Simulation summary

Task: estimate the transition-state theory on rev-vdW-DF2//r²SCAN+rVV10 result for TiBr4 adsorbed on bare Cu(111) slab (0.88 nm² cell) (remark: this method missed its lab check on desorption).
Answer: Arrhenius Ea for molecular desorption at 250 °C 1.21 eV, log10 of the rate coefficient for molecular desorption in s⁻¹ at 150 °C 2.5, log10 of the rate coefficient for molecular desorption in s⁻¹ at 250 °C 5.3, log10 of the rate coefficient for molecular desorption in s⁻¹ at 350 °C 7.1 and log10 of the rate coefficient for molecular desorption in s⁻¹ at 450 °C 8.5

Task: estimate the transition-state theory on r²SCAN+rVV10 result for MoCl5 adsorbed on a full inhibitor layer of butanethiol (bound by BuSH + OH* → C4H9S* + H2O; 4.1 per nm²) on amorphous WO3 with 4.1 OH per nm² (a model of tungsten's native oxide) (1.46 nm² cell) (remark: not checked against measurements; one patch of a glass that a learned potential made; with estimated vibrations).
Answer: Arrhenius Ea for molecular desorption at 400 °C 0.52 eV, log10 of the pre-exponential factor for molecular desorption in s⁻¹ at 400 °C 16.5, log10 of the rate coefficient for molecular desorption in s⁻¹ at 250 °C 11.5 and log10 of the rate coefficient for molecular desorption in s⁻¹ at 400 °C 12.6

Q: What does transition-state theory on rev-vdW-DF2//r²SCAN+rVV10 give for MoCl5 adsorbed on a full inhibitor layer of acetic acid (bound by AcOH → C2H3O2* + ½ H2; 5.6 per nm²) on clean TiN(100) surface (1.78 nm² cell) (remark: not checked against measurements; each molecule is taken to wait as the bound ion; the adsorbed precursor is ionized, so this holds only at about one per cell; with estimated vibrations)?
A: The Arrhenius Ea for molecular desorption at 400 °C is 1.31 eV, the log10 of the rate coefficient for molecular desorption in s⁻¹ at 250 °C is 4.2, the log10 of the rate coefficient for molecular desorption in s⁻¹ at 400 °C is 7.0 and the log10 of the rate coefficient for molecular desorption in s⁻¹ at 550 °C is 8.8.

Q: What does transition-state theory on r²SCAN+rVV10 give for bis(ethylcyclopentadienyl)ruthenium adsorbed on a full inhibitor layer of butanethiol (bound by BuSH + OH* → C4H9S* + H2O; 3.0 per nm²), less one molecule per cell, on hydroxylated m-ZrO2(-111) slab carrying 4.5 bridging OH per nm² (1.33 nm² cell) (remark: not checked against measurements; with estimated vibrations)?
A: The Arrhenius Ea for molecular desorption at 250 °C is 0.95 eV, the log10 of the pre-exponential factor for molecular desorption in s⁻¹ at 250 °C is 18.2, the log10 of the rate coefficient for molecular desorption in s⁻¹ at 150 °C is 6.8, the log10 of the rate coefficient for molecular desorption in s⁻¹ at 250 °C is 9.0 and the log10 of the rate coefficient for molecular desorption in s⁻¹ at 350 °C is 10.5.

Task: estimate the transition-state theory on ωB97M-V//r²SCAN+rVV10 result for isopropanol adsorbed on OH-terminated amorphous HfO2 (6.7 OH nm⁻²) (1.19 nm² cell) (remark: not checked against measurements; one patch of a glass that a learned potential made).
Answer: Arrhenius Ea for molecular desorption at 250 °C 1.20 eV, log10 of the rate coefficient for molecular desorption in s⁻¹ at 150 °C 3.0, log10 of the rate coefficient for molecular desorption in s⁻¹ at 250 °C 5.7, log10 of the rate coefficient for molecular desorption in s⁻¹ at 350 °C 7.6 and log10 of the rate coefficient for molecular desorption in s⁻¹ at 450 °C 8.9

Q: What does transition-state theory on r²SCAN+rVV10 give for tetrakis(dimethylamido)hafnium adsorbed on a full inhibitor layer of aniline (bound by aniline → C6H6N* + H*; 4.5 per nm²), less one molecule per cell, on bare TiSi2 (C54) (001) (1.57 nm² cell) (remark: not checked against measurements; other bonds change too; the slab has a lower form; with estimated vibrations)?
A: The Arrhenius Ea for molecular desorption at 250 °C is 0.79 eV, the log10 of the pre-exponential factor for molecular desorption in s⁻¹ at 250 °C is 19.1, the log10 of the rate coefficient for molecular desorption in s⁻¹ at 150 °C is 9.6, the log10 of the rate coefficient for molecular desorption in s⁻¹ at 250 °C is 11.5 and the log10 of the rate coefficient for molecular desorption in s⁻¹ at 350 °C is 12.7.

Q: What does transition-state theory on rev-vdW-DF2//r²SCAN+rVV10 give for bis(ethylbenzene)molybdenum adsorbed on a full inhibitor layer of acetylacetone (enol) (bound by Hacac + NH2* → C5H7O2* + NH3; 3.4 per nm²) on a-Si3N4 with an areal density of 4.3 per nm² for NH2 and 4.3 per nm² for NH (1.16 nm² cell) (remark: not checked against measurements; one patch of a glass that a learned potential made; the slab has a lower form; with estimated vibrations)?
A: The Arrhenius Ea for molecular desorption at 250 °C is 0.63 eV, the log10 of the rate coefficient for molecular desorption in s⁻¹ at 150 °C is 10.9 and the log10 of the rate coefficient for molecular desorption in s⁻¹ at 250 °C is 12.4.

Task: estimate the transition-state theory on optB88-vdW//r²SCAN+rVV10 result for MoCl5 adsorbed on a full inhibitor layer of acetic acid (bound by AcOH + OH* → C2H3O2* + H2O; 3.9 per nm²) on amorphous Ta2O5 with 4.7 OH per nm² (1.27 nm² cell) (remark: not checked against measurements; one patch of a glass that a learned potential made; the slab has a lower form; with estimated vibrations).
Answer: Arrhenius Ea for molecular desorption at 400 °C 1.36 eV, log10 of the rate coefficient for molecular desorption in s⁻¹ at 250 °C 3.8, log10 of the rate coefficient for molecular desorption in s⁻¹ at 400 °C 6.7 and log10 of the rate coefficient for molecular desorption in s⁻¹ at 550 °C 8.6

Q: What does transition-state theory on r²SCAN+rVV10 give for MoF6 adsorbed on NH2/NH3-terminated AlN(0001), with NH2 on 3/4 and NH3 on 1/4 of the topmost Al atoms (1.00 nm² cell) (remark: not checked against measurements; includes a surface proton's move; the polar slab has an unscreened field)?
A: The Arrhenius Ea for molecular desorption at 250 °C is 1.42 eV, the log10 of the pre-exponential factor for molecular desorption in s⁻¹ at 250 °C is 19.3, the log10 of the rate coefficient for molecular desorption in s⁻¹ at 150 °C is 2.3, the log10 of the rate coefficient for molecular desorption in s⁻¹ at 250 °C is 5.6, the log10 of the rate coefficient for molecular desorption in s⁻¹ at 350 °C is 7.8 and the log10 of the rate coefficient for molecular desorption in s⁻¹ at 450 °C is 9.4.

Task: estimate the transition-state theory on optB88-vdW//r²SCAN+rVV10 result for bis(cyclopentadienyl)dihydridomolybdenum adsorbed on Mo native oxide, modeled as a-MoO3 with 4.1 OH/nm² (1.46 nm² cell) (remark: not checked against measurements; one patch of a glass that a learned potential made).
Answer: Arrhenius Ea for molecular desorption at 250 °C 1.84 eV, log10 of the rate coefficient for molecular desorption in s⁻¹ at 150 °C -3.3, log10 of the rate coefficient for molecular desorption in s⁻¹ at 250 °C 0.9, log10 of the rate coefficient for molecular desorption in s⁻¹ at 350 °C 3.7 and log10 of the rate coefficient for molecular desorption in s⁻¹ at 450 °C 5.8

Q: What does transition-state theory on rev-vdW-DF2//r²SCAN+rVV10 give for (cyclopentadienyl)tris(dimethylamido)hafnium adsorbed on a full inhibitor layer of C6H6 (bound by C6H6 → C6H6*; 2.5 per nm²), less one molecule per cell, on bare Ru(0001) slab (1.57 nm² cell) (remark: not checked against measurements; with estimated vibrations)?
A: The Arrhenius Ea for molecular desorption at 250 °C is 1.45 eV, the log10 of the rate coefficient for molecular desorption in s⁻¹ at 150 °C is 6.6, the log10 of the rate coefficient for molecular desorption in s⁻¹ at 250 °C is 9.9 and the log10 of the rate coefficient for molecular desorption in s⁻¹ at 350 °C is 12.1.

Task: estimate the transition-state theory on r²SCAN+rVV10 result for trimethylindium adsorbed on OH-terminated amorphous SiO2 (4.1 OH nm⁻²) (1.45 nm² cell) (remark: not checked against measurements; one patch of a glass that a learned potential made; the slab has a lower form).
Answer: Arrhenius Ea for molecular desorption at 250 °C 0.73 eV, log10 of the pre-exponential factor for molecular desorption in s⁻¹ at 250 °C 17.9, log10 of the rate coefficient for molecular desorption in s⁻¹ at 150 °C 9.2, log10 of the rate coefficient for molecular desorption in s⁻¹ at 250 °C 10.9, log10 of the rate coefficient for molecular desorption in s⁻¹ at 350 °C 12.0 and log10 of the rate coefficient for molecular desorption in s⁻¹ at 450 °C 12.8

Task: estimate the transition-state theory on optB88-vdW//r²SCAN+rVV10 result for dicarbonyl(cyclopentadienyl)cobalt adsorbed on OH-terminated amorphous Al2O3 (7.2 OH nm⁻²) (1.11 nm² cell) (remark: not checked against measurements; includes a surface proton's move; one patch of a glass that a learned potential made; the slab has a lower form).
Answer: Arrhenius Ea for molecular desorption at 250 °C 0.84 eV, log10 of the rate coefficient for molecular desorption in s⁻¹ at 150 °C 8.0, log10 of the rate coefficient for molecular desorption in s⁻¹ at 250 °C 9.9, log10 of the rate coefficient for molecular desorption in s⁻¹ at 350 °C 11.2 and log10 of the rate coefficient for molecular desorption in s⁻¹ at 450 °C 12.1

Task: estimate the transition-state theory on ωB97M-V//r²SCAN+rVV10 result for (dimethylamino)trimethylsilane adsorbed on OH- and H-passivated Si(100)-(2×1) with one of each on every dimer and the OH groups lined up on a single side of the row (1.18 nm² cell) (remark: not checked against measurements).
Answer: Arrhenius Ea for molecular desorption at 250 °C 0.70 eV, log10 of the rate coefficient for molecular desorption in s⁻¹ at 150 °C 9.6, log10 of the rate coefficient for molecular desorption in s⁻¹ at 250 °C 11.2, log10 of the rate coefficient for molecular desorption in s⁻¹ at 350 °C 12.3 and log10 of the rate coefficient for molecular desorption in s⁻¹ at 450 °C 13.0

Task: estimate the transition-state theory on r²SCAN+rVV10 result for bis(cyclopentadienyl)dihydridomolybdenum adsorbed on a full inhibitor layer of butanethiol (bound by BuSH → C4H9* + S* + ½ H2; 2.7 per nm²) on bare W(110) (1.48 nm² cell) (remark: not checked against measurements; with estimated vibrations).
Answer: Arrhenius Ea for molecular desorption at 250 °C 0.62 eV, log10 of the pre-exponential factor for molecular desorption in s⁻¹ at 250 °C 17.0, log10 of the rate coefficient for molecular desorption in s⁻¹ at 150 °C 9.7, log10 of the rate coefficient for molecular desorption in s⁻¹ at 250 °C 11.1 and log10 of the rate coefficient for molecular desorption in s⁻¹ at 350 °C 12.0

Q: What does transition-state theory on r²SCAN+rVV10 give for MoCl5 adsorbed on a full inhibitor layer of methanesulfonic acid (bound by MeSO3H → CH3SO3* + ½ H2; 5.9 per nm²), less one molecule per cell, on bare Mo(110) slab (1.54 nm² cell) (remark: not checked against measurements; each molecule is taken to wait as the bound ion; the adsorbed precursor is ionized, so this holds only at about one per cell; the reference layer relaxed to a lower form; with estimated vibrations)?
A: The Arrhenius Ea for molecular desorption at 400 °C is 2.75 eV, the log10 of the pre-exponential factor for molecular desorption in s⁻¹ at 400 °C is 16.8, the log10 of the rate coefficient for molecular desorption in s⁻¹ at 250 °C is -9.7, the log10 of the rate coefficient for molecular desorption in s⁻¹ at 400 °C is -3.7 and the log10 of the rate coefficient for molecular desorption in s⁻¹ at 550 °C is 0.0.

Task: estimate the transition-state theory on optB88-vdW//r²SCAN+rVV10 result for tetraisopropoxohafnium adsorbed on OH-terminated amorphous TiO2 (4.1 OH nm⁻²) (1.46 nm² cell) (remark: not checked against measurements; one patch of a glass that a learned potential made).
Answer: Arrhenius Ea for molecular desorption at 250 °C 2.89 eV, log10 of the rate coefficient for molecular desorption in s⁻¹ at 150 °C -10.9, log10 of the rate coefficient for molecular desorption in s⁻¹ at 250 °C -4.3, log10 of the rate coefficient for molecular desorption in s⁻¹ at 350 °C 0.1 and log10 of the rate coefficient for molecular desorption in s⁻¹ at 450 °C 3.3